According to r²SCAN, NaBaIrH6 (F-43m) has a compression modulus of 36 GPa.
According to r²SCAN, VMoAl (P3m1) has a compression modulus of 192 GPa.
At the r²SCAN level, Ca5MgAg4 (P4/mmm) shows a compression modulus of 36 GPa.
According to r²SCAN, Cs2RbLuF6 (Fm-3m) has a compression modulus of 33 GPa.
At the r²SCAN+U level, La12Ni6O25 (C222) shows a compression modulus of 147 GPa.
At the r²SCAN level, Ti5Si2Te (I4/mcm) shows a compression modulus of 141 GPa.
According to r²SCAN+U, tetragonal spinel MnV2O4 (I41/a) has a compression modulus of 175 GPa.
At the r²SCAN level, SnVSe2 (P-6m2) shows a compression modulus of 53 GPa.
At the r²SCAN level, Ba2IrN2 (I4/mmm) shows a compression modulus of 63 GPa.
At the r²SCAN level, TaFe4Rh (F-43m) shows a compression modulus of 193 GPa.
According to r²SCAN, CaCu2Zn (P63/mmc) has a compression modulus of 59 GPa.
According to r²SCAN, CuZrTiSe4 (Imma) has a compression modulus of 74 GPa.
At the r²SCAN level, Sm5Ru19P12 (P-62m) shows a compression modulus of 219 GPa.
According to r²SCAN, La6RuRhPt2 (R3) has a compression modulus of 42 GPa.
At the r²SCAN+rVV10 level, CaLa2MgN (P4/mmm) shows a compression modulus of 55 GPa.
At the r²SCAN+rVV10 level, CuC2NH2Br (P-1) shows a compression modulus of 20 GPa.
According to r²SCAN, shandite-type Pd3Tl2S2 has a compression modulus of 61 GPa.
According to r²SCAN, Ag2GeS3 (Cmc21) has a compression modulus of 56 GPa.
According to r²SCAN, Ni7Ir3 (C2/m) has a compression modulus of 247 GPa.
At the r²SCAN level, HoSeF (Pnma) shows a compression modulus of 83 GPa.
At the r²SCAN level, Ba3MgRu2O9 (P63/mmc) shows a compression modulus of 118 GPa.
According to r²SCAN, Ti3GeCN (P-3m1) has a compression modulus of 197 GPa.
According to r²SCAN+rVV10, SnGe2S6 (C2/c) has a compression modulus of 26 GPa.
At the r²SCAN+rVV10 level, CaCl2·2H2O (Pbcn) shows a compression modulus of 18 GPa.
At the r²SCAN level, Zr9Ir7In14 (Fm-3m) shows a compression modulus of 116 GPa.
According to r²SCAN, Y2Cu4InGa3 (P-4m2) has a compression modulus of 100 GPa.
According to r²SCAN, Sc4Mg3Au (P4/mmm) has a compression modulus of 62 GPa.
At the r²SCAN+rVV10 level, strontium hydride iodide (SrHI) (P4/nmm) shows a compression modulus of 22 GPa.
At the r²SCAN+U level, CsFeO2 (Fd-3m) shows a compression modulus of 82 GPa.
According to r²SCAN, Ca5Zn2Sn (I4/mcm) has a compression modulus of 33 GPa.
According to r²SCAN+rVV10, PtIrTe6 (R-3) has a compression modulus of 80 GPa.
At the r²SCAN level, HfTaB4 (P6/mmm) shows a compression modulus of 286 GPa.